{"compound": "(101) surface of α-cristobalite SiO₂ with 4.9 Q³ silanols/nm²", "system": "band of the Si-O stretch of OH bonded to Si (mixed with the motion of the slab's own bonds; the lower in wavenumber of 2 such; 2 modes per cell) at the reacting site after the step O-H* + Si(nPr)(OMe)3 → O-Si(nPr)(OMe)2* + MeOH, supercell cross-section 1.6 nm²", "method": "rev-vdW-DF2", "remark": "the product may have lower forms", "mean bond distance of the stretching bonds [Å]": 1.644}
{"compound": "(101̄0) face of GaN whose topmost Ga atoms each carry one NH₂ and whose topmost N atoms each carry one H", "system": "band of the Ga-N stretch of NH bonded to Ga and Si (mixed with the Si-N stretch of NH bonded to Ga and Si; one mode per cell) at the reacting site after the step N-H* + SiMe3(NMe2) → N-SiMe3* + HNMe2, supercell cross-section 1.0 nm²", "method": "rev-vdW-DF2", "remark": "the product may have lower forms", "mean bond distance of the stretching bonds [Å]": 1.906}
{"compound": "clean Ir(111)", "system": "band of the symmetric Ir-O stretch of O bonded to three Ir (one mode per cell) at the reacting site after the step MoO2Cl2 → MoOCl2* + O*, supercell cross-section 1.0 nm²", "method": "rev-vdW-DF2", "remark": "the product may have lower forms", "mean bond distance of the stretching bonds [Å]": 2.060}
{"compound": "hydroxylated α-Al2O3(0001), with 15.3 bridging OH per nm²", "system": "band of the symmetric Mo-F stretch of F bonded to Mo (one mode per cell) at the reacting site after the step O-MoF5* + H2O → O-MoF4(OH)* + HF (earlier: MoF6 binds at O-H and loses F as HF), 1.4 nm² cell", "method": "rev-vdW-DF2", "remark": "the product may have lower forms", "mean bond distance of the stretching bonds [Å]": 1.907}
{"compound": "hydroxylated monoclinic HfO2(001), with 7.6 bridging OH per nm²", "system": "band of the antisymmetric Hf-O stretch of OH bonded to two Hf (3 modes per cell) at the reacting site before the step O-H* + (O)2HfCl2* → (O)3HfCl* + HCl (earlier: HfCl4 binds at O-H and loses Cl as HCl, then the grafted group loses Cl as HCl to another O-H; one surface proton had also moved), 1.1 nm² cell", "method": "r²SCAN+rVV10", "mean bond distance of the stretching bonds [Å]": 2.147, "Cartesian force constant of the bonded pair projected onto the bond axis [eV/Å²]": 5.1}
{"compound": "clean Rh(111)", "system": "band of the antisymmetric C-H stretch of CH2 bonded to C and Rh (one mode per cell) at the reacting site after the step ZnEt2 → ZnEt* + Et*, supercell cross-section 1.0 nm²", "method": "PBEsol", "remark": "the product may have lower forms", "mean bond distance of the stretching bonds [Å]": 1.105}
{"compound": "clean Al(111)", "system": "band of the C-C stretch of CH bonded to two C and Ru (mixed with the bend of CH bonded to two C and Ru; the higher in wavenumber of 2 such; 2 modes per cell) at the reacting site after the step RuCp2 → Ru(C5H5)* + C5H5*, supercell cross-section 1.1 nm²", "method": "PBEsol", "remark": "the product may have lower forms", "mean bond distance of the stretching bonds [Å]": 1.432}
{"compound": "clean p(2×2)-reconstructed Ge(100) surface with asymmetric dimers", "system": "band of the Ge-Cl stretch of Cl bonded to Ge (one mode per cell) at the reacting site before the step MoO2Cl* → MoO2* + Cl* (earlier: MoO2Cl2 dissociates at its bond to Cl), supercell cross-section 1.3 nm²", "method": "PBEsol", "mean bond distance of the stretching bonds [Å]": 2.196}